Computed values

With r2SCAN+rVV10, we obtain for the reaction SiHCl3(g) → SiHCl2* + Cl* (dissociative adsorption; SiHCl2 goes to the Ge atom and Cl to the Si atom) at the two atoms of one dimer (bare Si and bare Ge) on H-terminated Si$_{0.5}$Ge$_{0.5}$(001)-(2×1) apart from the reaction site, pseudomorphically strained to Si (−2.0%) (in-plane supercell area 2.36 nm²) (remark: this method missed its lab check on barriers; a barrierless path may exist; one random arrangement of the alloy) an E$_a$ from the adsorbed state of 0.28 eV, a TS energy vs. separated reactants of -0.14 eV, a reverse activation barrier E$_a$(rev) of 2.01 eV and a max(E$_j$ − E$_i$) over all states i and later states j of the reaction path of 0.28 eV.
Calculations on an ordered monolayer of the sulfonic acid C18H38O3S (R-SO3H → RSO3* + H*, R = octadecyl, H* on a surface anion) on HfO$_2$(-111) (monoclinic, clean surface) (packing density 4.58 molecules/nm², 2 per supercell) with rev-vdW-DF2 (remark: this kind of calculation missed its lab check; such tilts were far too large) yield an average chain tilt angle with respect to the surface normal of 40.5 °.
With r2SCAN+rVV10, we obtain for the band of the bend of NH bonded to Hf and Si (one mode per cell) at the reacting site after the step N-H* + Hf(MeCp)2Me(OMe) → N-Hf(MeCp)2(OMe)* + CH4 on β-Si$_3$N$_4$(0001) surface terminated with 6.0 NH$_2$ and 6.0 NH per nm² (1.5 nm² per periodic cell) (remark: such values missed their lab check in r2SCAN+rVV10; the product may have lower forms) a harmonic wavenumber of 1096 cm⁻¹.
With PBE0-D3(BJ) on r2SCAN+rVV10 geometries, we obtain for one Kr atom in non-crystalline SiO$_2$ of normal mass density from a bond-switching simulation (most stable site in a single supercell, center 3.2 Å from the nearest unperturbed host atom, shortest guest–host distance d(Kr–O) = 3.24 Å) (remark: not checked against measurements; the glass is a bond-switching model) a gas insertion energy E$_{ins}$ (w.r.t. the free gas, negative for binding) of -0.28 eV.
With PBEsol on HSE06 geometries, we obtain for Ag on Ga's site in InGaZnO4 (P2/m) (Ga and Zn ordered in rows, charge +1, spin 1/2, about Cs symmetry, nucleus: In with 6 O at 2.13 to 2.23 Å, 4.86 Å from the atom with the most spin, mean of 2 alike) (remark: the isotropic part lacks core polarization) a ¹¹⁵In isotropic hyperfine constant of -5.77 MHz and an anisotropic ¹¹⁵In hyperfine interaction constant b (A∥ = a + 2b) of 0.30 MHz.
Calculations on an interstitial Mn atom in diamond (C) (q = +1) with r2SCAN + T-matrix (remark: not checked against measurements; rough, as a distortion around the defect is nearly unstable) yield a resonant frequency of phonon–defect scattering of 5.9 THz.
With optB88-vdW on rev-vdW-DF2 geometries, we obtain for an ordered monolayer of C6H6O (R-OH → RO* + ½ H2, R = phenyl) on clean Cu(111) single-crystal surface (packing density 5.21 molecules/nm², 2 per supercell) (remark: not checked against measurements) a ΔE$_{rxn}$ per molecule (vs uncoated surface + gas, negative if favourable) of -0.57 eV.
Calculations on an O atom (neighbours Ga at 1.90 Å (which has 4 O), Ga at 1.91 Å (4 O), Ga at 1.96 Å (5 O); 2.48 Å from the defect) at an O vacancy (charge +2; the missing O was bonded to 3 Ga; nearest metals Ga at 2.3 Å, Ga at 2.4 Å, Ga at 2.7 Å, Ga at 3.0 Å and Ga at 3.3 Å) in Ga$_2$O$_3$ in the amorphous phase with r2SCAN meta-GGA (remark: such values missed their lab check; a learned potential made the glass) yield a NQCC C_Q for ¹⁷O of 7.66 MHz and a quadrupolar asymmetry parameter η$_Q$ of 0.17.
With HSE06-D3(BJ)//r2SCAN+rVV10 with a CCSD(T) cluster correction, we obtain for the etch step (*Si)SiF3 + H2O(g) → *SiH + SiF3(OH)(g) (H2O breaking the last Si-Si back bond; once the site has reacted with 2 F2) on (2×1)-reconstructed Si(100) surface with each dimer atom capped by a single F (A$_{cell}$ = 1.18 nm²) (remark: r2SCAN+rVV10 missed its lab check on barriers; a higher saddle may lie on the way; the saddle covers only a later part of the step) an E$_a$ (from the adsorbed state) of 0.68 eV, an E$_{TS}$ (relative to separated reactants) of 0.37 eV and an overall activation energy (maximum energy rise from any state to any later state, desorption included) of 0.68 eV.
Calculations on SiH$_3$Br adsorbed on the Si-terminated TiSi(210) surface (b < c < a) with r2SCAN+rVV10//rev-vdW-DF2 (remark: the same calculation in rev-vdW-DF2 missed its lab check) yield an adsorption energy E$_{ads}$ (negative = bound) of -1.63 eV and an energy of formation from SiH$_4$(g), HBr(g) and H$_2$(g) of -2.41 eV.
With r2SCAN-D4//ωB97X-D3(BJ), we obtain for gaseous AlMe2(hfac) (name: (hexafluoroacetylacetonato)dimethylaluminium) (remark: not checked against measurements) a vertical ionization potential of 9.00 eV, an adiabatic ionization potential of 8.53 eV, a vertical electron affinity (VEA) of 1.76 eV, an adiabatic EA of 2.40 eV and a negative-ion vertical detachment energy of 2.77 eV.
Calculations on gaseous ZnEt(OtBu) (name: (tert-butoxo)(ethyl)zinc) with ωB97X-D3(BJ) yield a central atom–ligand distance d(Zn–C) of 1.936 Å, a distance between Zn and O of 1.782 Å and a C–Zn–O interatomic angle of 177 °.
Calculations on TiO$_2$:Sc (anatase, 3 Sc_Ti and 1 Sc_int in 16 formula units) (lowest-energy config. found, stress σ = 0, s.g. P1, ideal anatase axes a ≤ b) with DFT-LDA (remark: not checked against measurements; includes local shifts around the defects) yield a site-averaged Ti polar displacement δ$_a$ of 0.003 Å, a site-averaged Ti polar displacement δ$_b$ of 0.009 Å and a site-averaged Ti polar displacement δ$_c$ of 0.006 Å.
Calculations on the gas-phase dissociation BMeEt → BMe + C2H5 with r2SCAN-D4//ωB97X-D3(BJ) (remark: not checked against measurements) yield a ΔE$_{diss}$(0 K) of 3.24 eV.
With r2SCAN ΔSCF on r2SCAN+rVV10 geometries, we obtain for a C atom (in CO; bonded to O, and to 3 Rh of the surface) of the adsorbed product of the step CoCp(CO)2 → Co(C5H5)(CO)* + CO* on uncovered (111) face of rhodium (coverage 1.01 × 10¹⁴ cm⁻²) (remark: not checked against measurements; the product may have lower forms) a C 1s core-level shift relative to C bonded to O and Co in gas-phase CoCp(CO)2, after adding the work function of the adsorbate-free surface of -2.42 eV, an initial-state part of the C 1s shift (relative to C bonded to O and Co in gaseous CoCp(CO)2, after adding the adsorbate-free surface's work function) of 0.62 eV and a final-state (screening) part of the C 1s shift (relative to C bonded to O and Co in gaseous CoCp(CO)2, after adding the adsorbate-free surface's work function) of -3.04 eV.
With r2SCAN meta-GGA, we obtain for Mg at the (10-12)[1-210] symmetric tilt grain boundary of hcp Ru (one impurity atom per 0.69 nm²) (remark: not checked against measurements) a free-surface segregation energy, ΔE$_{seg}$^FS, relative to substitutional solute in bulk Ru, with the solute where cleavage leaves it (negative = segregation favored) of -0.95 eV.
With ωB97M-V/SMD//B3LYP-D4, we obtain for the intermediate in the aqueous cleavage of the Si-N bond of Si(NH2)(OH)2-NH2 (a cluster model of silicon nitride) by HF (3 further explicit waters, etchant at 1 mol/L, associative path; at this point: adduct) a WBI of the Si–N bond to the leaving group of 0.43, an intrinsic atomic orbital (IAO) charge on the Si center of 1.87 e, a net atomic charge of the leaving N from IAO population analysis of -0.78 e and a Si–F Wiberg index for the newly created bond of 0.50.
With HSE06//r2SCAN+rVV10, we obtain for the reaction O(surface) + Cl2(g) → 2 Cl(surface) + 1/2 O2(g) on initially bare wurtzite ZnO(10-10), after replacing 1.5 O per nm² by 2 Cl each (1.34 nm² cell) (remark: not checked against measurements) a mean energy of reaction for building up this coverage from zero of -1.59 eV.
Calculations on a full inhibitor layer of iodoethane (bound by EtI + H* → C2H5* + HI) on OH-terminated amorphous Al$_2$O$_3$ (7.2 OH nm⁻²) (1.11 nm² periodic slab, molecular surface concentration 4.5 nm⁻²) with r2SCAN+rVV10 (remark: one patch of a glass that a learned potential made; the full layer is unfavourable at 200 °C and 100 Pa; the slab has a lower form) yield an absolute energy of the slab's highest occupied level (vs. vacuum) of -5.88 eV and an E$_{CBM}$ − E$_{vac}$ of the slab of -1.95 eV.
With LAK, we obtain for CaIrSi3 (I4mm) (r2SCAN structure) a Sharvin conductance per unit area through the (001) plane of 0.516 ×10¹⁵ S/m², a Sharvin conductance per unit area through the (100) plane of 0.438 ×10¹⁵ S/m², a Sharvin conductance per unit area through the (110) plane of 0.453 ×10¹⁵ S/m², a Sharvin conductance per unit area through the (101) plane of 0.466 ×10¹⁵ S/m² and a Sharvin conductance per unit area through the (111) plane of 0.457 ×10¹⁵ S/m².
With HSE06 on r2SCAN geometries, we obtain for Sc on Si's site at the extrinsic stacking fault on (111) in SiC (F-43m, cubic) (q = -1) (remark: not checked against measurements) a dopant segregation energy at the site closest to the fault plane, taken from the side of the polar fault with the lower dopant energy, negative values meaning segregation is favored of -0.168 eV.
Calculations on gaseous TaF5(py)⁻ (doublet, anion of: pentafluoro(pyridine)tantalum) with ωB97X-D3(BJ) yield a smallest tantalum–fluorine internuclear separation (central atom to ligand) of 1.916 Å, a longest Ta(center)–F(ligand) distance of 1.923 Å, a distance between Ta and N of 2.104 Å, a F-Ta-F bond angle (min.) of 88 °, a maximum F-Ta-F angle of 178 ° and a smallest angle subtended at tantalum by its fluorine and nitrogen neighbours of 88 °.
Calculations on the reaction MoO2Cl2 → MoO2Cl* + Cl* at a full inhibitor layer of N,N-dimethylaniline (bound by PhNMe2 → C8H10N* + ½ H2; 2.0 per nm²), less one molecule per cell, on clean (110) facet of Mo (supercell area 1.54 nm², p$_{gas}$ = 10 Pa) with transition-state theory on r2SCAN+rVV10 (remark: not checked against measurements; a lower path may exist; from a constrained structure, not a true saddle; its electronic state is in doubt; the top may be a constrained point on the way into the layer; with estimated vibrations) yield a log10 of the forward prefactor in s⁻¹ at 400 °C, with the adsorbed state as the initial state of 13.9 and a log10 of the forward rate constant from the adsorbed state (s⁻¹) at 400 °C of -15.6.
Calculations on an isolated pair of neutral Ne and Tl atoms (lowest electronic state found, head-on collision, by centre-of-mass energy) with scalar-relativistic ωB97M-V (remark: not checked against measurements; lacks spin-orbit coupling, which matters here) yield a turning-point distance for a collision energy of 1 eV of 2.144 Å, a turning-point distance for a collision energy of 3 eV of 1.859 Å, a turning-point distance for a collision energy of 10 eV of 1.555 Å, a turning-point distance for a collision energy of 30 eV of 1.292 Å and a turning-point distance for a collision energy of 100 eV of 1.013 Å.